Computed values

Task: estimate the DFT-r2SCAN result for tetragonal BaCo₂B₂ (I4/mmm, tetragonal) (face: (0 0 1)).
Answer: mean surface energy of the equilibrium shape 1.33 J/m², share of the equilibrium shape on its main form of face 39 %, flatness of the equilibrium shape 1.96, elongation of the equilibrium shape 1, sphericity of the equilibrium shape 0.88 and formation energy of a 5 nm particle -0.053 eV per atom

Task: estimate the DFT-r2SCAN result for triclinic Sr₃Ru₃O₁₃ (P-1, triclinic) (remark: with most of the surface rearranged).
Answer: mean surface energy of the equilibrium shape 0.22 J/m², share of the equilibrium shape on its main form of face 69 %, flatness of the equilibrium shape 4.66, elongation of the equilibrium shape 1.09, sphericity of the equilibrium shape 0.62 and formation energy of a 5 nm particle -1.641 eV per atom

Q: What does DFT-r2SCAN give for tetragonal TiV₂W₄Tl (I4/mmm, tetragonal)?
A: The mean surface energy of the equilibrium shape is 1.11 J/m², the share of the equilibrium shape on its main form of face is 71 %, the flatness of the equilibrium shape is 4.73, the elongation of the equilibrium shape is 1, the sphericity of the equilibrium shape is 0.63 and the formation energy of a 5 nm particle is 0.196 eV per atom.

Q: What does r²SCAN+rVV10 give for CsSc18Te21 (P-62m)?
A: The mean surface energy of the equilibrium shape is 0.37 J/m², the share of the equilibrium shape on its main form of face is 64 %, the flatness of the equilibrium shape is 3.28, the elongation of the equilibrium shape is 1, the sphericity of the equilibrium shape is 0.71 and the formation energy of a 5 nm particle is -1.279 eV per atom.

Q: What does DFT-r2SCAN give for triclinic InHf₉TaO₂₁ (P-1, triclinic)?
A: The mean surface energy of the equilibrium shape is 0.48 J/m², the share of the equilibrium shape on its main form of face is 74 %, the flatness of the equilibrium shape is 5.94, the elongation of the equilibrium shape is 1.03, the sphericity of the equilibrium shape is 0.55 and the formation energy of a 5 nm particle is -3.480 eV per atom.

Q: What does DFT-PBEsol give for cubic aluminum (P4₁32, cubic)?
A: The mean surface energy of the equilibrium shape is 0.98 J/m², the flatness of the equilibrium shape is 1, the elongation of the equilibrium shape is 1, the sphericity of the equilibrium shape is 0.98 and the formation energy of a 5 nm particle is 0.189 eV per atom.
Measurements on Al (Fm-3m) find a mean surface energy of 0.98 J/m² (solid-vapor surface).

Task: estimate the r²SCAN+D4 result for orthorhombic BiCuTe₂ (Pnma, orthorhombic).
Answer: mean surface energy of the equilibrium shape 0.35 J/m², share of the equilibrium shape on its main form of face 35 %, flatness of the equilibrium shape 1.38, elongation of the equilibrium shape 1.15, sphericity of the equilibrium shape 0.89 and formation energy of a 5 nm particle -0.056 eV per atom

Q: What does r²SCAN+rVV10 give for hexagonal NbPo₂ (P6₃/mmc, hexagonal)?
A: The mean surface energy of the equilibrium shape is 0.33 J/m², the share of the equilibrium shape on its main form of face is 50 %, the flatness of the equilibrium shape is 2.54, the elongation of the equilibrium shape is 1, the sphericity of the equilibrium shape is 0.80 and the formation energy of a 5 nm particle is -0.135 eV per atom.

Q: What does DFT-r2SCAN give for tetragonal Ta₂Pt (P4/nmm, tetragonal)?
A: The mean surface energy of the equilibrium shape is 2.39 J/m², the share of the equilibrium shape on its main form of face is 23 %, the flatness of the equilibrium shape is 1.12, the elongation of the equilibrium shape is 1, the sphericity of the equilibrium shape is 0.93 and the formation energy of a 5 nm particle is -0.141 eV per atom.

Q: What does DFT-r2SCAN give for monoclinic Tl₂NbV₅O₁₆ (P2₁/m, monoclinic)?
A: The mean surface energy of the equilibrium shape is 0.22 J/m², the share of the equilibrium shape on its main form of face is 57 %, the flatness of the equilibrium shape is 3.16, the elongation of the equilibrium shape is 1.11, the sphericity of the equilibrium shape is 0.71 and the formation energy of a 5 nm particle is -2.351 eV per atom.

Q: What does DFT-r2SCAN give for tetragonal Li₂TiGeO₅ (P4/nmm, tetragonal)?
A: The mean surface energy of the equilibrium shape is 0.83 J/m², the share of the equilibrium shape on its main form of face is 71 %, the flatness of the equilibrium shape is 2.33, the elongation of the equilibrium shape is 1, the sphericity of the equilibrium shape is 0.80 and the formation energy of a 5 nm particle is -2.447 eV per atom.

Task: estimate the DFT-r2SCAN result for trigonal NaZr₇Al₆C₁₀Bi₂ (P-3m1, trigonal).
Answer: mean surface energy of the equilibrium shape 0.70 J/m², share of the equilibrium shape on its main form of face 74 %, flatness of the equilibrium shape 5.23, elongation of the equilibrium shape 1 and formation energy of a 5 nm particle -0.514 eV per atom

Q: What does DFT-r2SCAN give for Pt2Si3 (P63/mmc)?
A: The mean surface energy of the equilibrium shape is 1.19 J/m², the share of the equilibrium shape on its main form of face is 35 %, the flatness of the equilibrium shape is 1, the elongation of the equilibrium shape is 1.05, the sphericity of the equilibrium shape is 0.96 and the formation energy of a 5 nm particle is -0.386 eV per atom.

Q: What does DFT-r2SCAN give for orthorhombic aluminium fluoride (Cmmm, orthorhombic) (remark: with most of the surface rearranged)?
A: The mean surface energy of the equilibrium shape is 0.63 J/m², the share of the equilibrium shape on its main form of face is 44 %, the flatness of the equilibrium shape is 1.33, the elongation of the equilibrium shape is 1.39, the sphericity of the equilibrium shape is 0.86 and the formation energy of a 5 nm particle is -3.763 eV per atom.

Q: What does DFT-r2SCAN give for tetragonal KGa₂TiSbO₈ (P4₂/m, tetragonal)?
A: The mean surface energy of the equilibrium shape is 0.70 J/m², the share of the equilibrium shape on its main form of face is 76 %, the flatness of the equilibrium shape is 1, the elongation of the equilibrium shape is 2.23, the sphericity of the equilibrium shape is 0.81 and the formation energy of a 5 nm particle is -2.161 eV per atom.

Q: What does DFT-r2SCAN give for KNaSr4Ti4Ta2N12 (P4/nmm)?
A: The mean surface energy of the equilibrium shape is 0.61 J/m², the share of the equilibrium shape on its main form of face is 68 %, the flatness of the equilibrium shape is 3.98, the elongation of the equilibrium shape is 1, the sphericity of the equilibrium shape is 0.66 and the formation energy of a 5 nm particle is -1.298 eV per atom.

Q: What does DFT-PBEsol give for CeZr3C2N2 (P21/m)?
A: The mean surface energy of the equilibrium shape is 1.24 J/m², the share of the equilibrium shape on its main form of face is 55 %, the flatness of the equilibrium shape is 1.62, the elongation of the equilibrium shape is 1.01, the sphericity of the equilibrium shape is 0.78 and the formation energy of a 5 nm particle is -1.181 eV per atom.

Q: What does DFT-r2SCAN give for fergusonite lanthanum niobate?
A: The mean surface energy of the equilibrium shape is 0.94 J/m², the share of the equilibrium shape on its main form of face is 28 %, the flatness of the equilibrium shape is 1.39, the elongation of the equilibrium shape is 1.09, the sphericity of the equilibrium shape is 0.91 and the formation energy of a 5 nm particle is -3.317 eV per atom.

Q: What does r²SCAN+rVV10 give for cubic Sr₂MnGeO₆ (Fm-3m, cubic)?
A: The mean surface energy of the equilibrium shape is 1.41 J/m², the flatness of the equilibrium shape is 1, the elongation of the equilibrium shape is 1, the sphericity of the equilibrium shape is 0.96 and the formation energy of a 5 nm particle is -2.480 eV per atom.

Q: What does DFT-r2SCAN give for tetragonal Y₁₉Hf₂N₂₃ (P4/mmm, tetragonal)?
A: The mean surface energy of the equilibrium shape is 0.71 J/m², the share of the equilibrium shape on its main form of face is 55 %, the flatness of the equilibrium shape is 2.53, the elongation of the equilibrium shape is 1, the sphericity of the equilibrium shape is 0.74 and the formation energy of a 5 nm particle is -1.734 eV per atom.

Q: What does r²SCAN+rVV10 give for Cs3BiS4 (Pnma) (remark: with most of the surface rearranged)?
A: The mean surface energy of the equilibrium shape is 0.25 J/m², the share of the equilibrium shape on its main form of face is 21 %, the flatness of the equilibrium shape is 1.08, the elongation of the equilibrium shape is 1.1, the sphericity of the equilibrium shape is 0.95 and the formation energy of a 5 nm particle is -0.908 eV per atom.

Task: estimate the DFT-r2SCAN result for tetragonal YZr₂N₅ (P4/mmm, tetragonal).
Answer: mean surface energy of the equilibrium shape 0.86 J/m², share of the equilibrium shape on its main form of face 38 %, flatness of the equilibrium shape 1.54, elongation of the equilibrium shape 1, sphericity of the equilibrium shape 0.84 and formation energy of a 5 nm particle -1.200 eV per atom

Task: estimate the DFT-r2SCAN result for rhombohedral RbZr₆O₁₂ (R-3, rhombohedral).
Answer: mean surface energy of the equilibrium shape 0.89 J/m², share of the equilibrium shape on its main form of face 29 %, flatness of the equilibrium shape 1, elongation of the equilibrium shape 1.02, sphericity of the equilibrium shape 0.94 and formation energy of a 5 nm particle -3.295 eV per atom

Task: estimate the r²SCAN+U result for orthorhombic magnesium metavanadate (Pbcn, orthorhombic).
Answer: mean surface energy of the equilibrium shape 0.45 J/m², share of the equilibrium shape on its main form of face 65 %, flatness of the equilibrium shape 1.04, elongation of the equilibrium shape 1.59, sphericity of the equilibrium shape 0.85 and formation energy of a 5 nm particle -2.488 eV per atom

Task: estimate the DFT-r2SCAN result for RbNa2CaPd6B2 (P6/mmm) (face: (0 0 1)).
Answer: mean surface energy of the equilibrium shape 0.58 J/m², share of the equilibrium shape on its main form of face 50 %, flatness of the equilibrium shape 2.03, elongation of the equilibrium shape 1, sphericity of the equilibrium shape 0.83 and formation energy of a 5 nm particle -0.269 eV per atom

Task: estimate the DFT-r2SCAN result for tetragonal Y₄Si₂O₇S₃ (I4₁/amd, tetragonal) (face: (0 0 1)).
Answer: mean surface energy of the equilibrium shape 1.02 J/m², share of the equilibrium shape on its main form of face 53 %, flatness of the equilibrium shape 1.4, elongation of the equilibrium shape 1, sphericity of the equilibrium shape 0.92 and formation energy of a 5 nm particle -3.050 eV per atom

Q: What does r²SCAN+rVV10 give for Ba3Zr2S7 (P21/m)?
A: The mean surface energy of the equilibrium shape is 0.57 J/m², the share of the equilibrium shape on its main form of face is 25 %, the flatness of the equilibrium shape is 1.19, the elongation of the equilibrium shape is 1.24, the sphericity of the equilibrium shape is 0.89 and the formation energy of a 5 nm particle is -2.077 eV per atom.

Task: estimate the r²SCAN+rVV10 result for orthorhombic Cs₂Rb₂CaIn₂As₄ (Pccm, orthorhombic).
Answer: mean surface energy of the equilibrium shape 0.22 J/m², share of the equilibrium shape on its main form of face 43 %, flatness of the equilibrium shape 1.08, elongation of the equilibrium shape 2.99, sphericity of the equilibrium shape 0.74 and formation energy of a 5 nm particle -0.637 eV per atom

Q: What does r²SCAN+rVV10 give for rhombohedral TlSi₉ (R-3m, rhombohedral) (remark: with most of the surface rearranged)?
A: The mean surface energy of the equilibrium shape is 0.69 J/m², the share of the equilibrium shape on its main form of face is 68 %, the flatness of the equilibrium shape is 4.04, the elongation of the equilibrium shape is 1 and the formation energy of a 5 nm particle is 0.218 eV per atom.

Task: estimate the r²SCAN+rVV10 result for monoclinic ordered Cs₀.₅Li₀.₅GaTeSe (C2/m, monoclinic).
Answer: mean surface energy of the equilibrium shape 0.20 J/m², share of the equilibrium shape on its main form of face 32 %, flatness of the equilibrium shape 1.51, elongation of the equilibrium shape 1.7, sphericity of the equilibrium shape 0.80 and formation energy of a 5 nm particle -0.842 eV per atom

Q: What does DFT-PBEsol give for Rh2TlAs2 (I4/mmm) (face: (0 0 1))?
A: The mean surface energy of the equilibrium shape is 0.40 J/m², the share of the equilibrium shape on its main form of face is 72 %, the flatness of the equilibrium shape is 5.4, the elongation of the equilibrium shape is 1, the sphericity of the equilibrium shape is 0.60 and the formation energy of a 5 nm particle is -0.240 eV per atom.

Q: What does DFT-r2SCAN give for Ti4GaC3Sb (R3m)?
A: The mean surface energy of the equilibrium shape is 0.87 J/m², the share of the equilibrium shape on its main form of face is 56 %, the flatness of the equilibrium shape is 2.84, the elongation of the equilibrium shape is 1, the sphericity of the equilibrium shape is 0.71 and the formation energy of a 5 nm particle is -0.669 eV per atom.